According to r2SCAN+rVV10, Y2TeSe [P63/mmc] has a band centre from the Fermi level (filled shells, Se 4p) of -5.46 eV.
According to r2SCAN, Au3Zn4 [R-3m] has a nearest neighbours (Au–Zn) of 2.54 Å.
According to r2SCAN, LaOF [Pnma] has an electron density of states mass of 10 m_e, an effective density of conduction states at 300 K of 8e+20 per cm³, a distance to the next conduction band of 0.00 eV, a hole mass of 3.7 m_e, a hole density of states mass of 14 m_e and an effective density of valence states at 300 K of 1.3e+21 per cm³.
According to r2SCAN+rVV10, CsGdNiS3 [P2_1/m] has a magnetic moment of 0.00 μB/atom.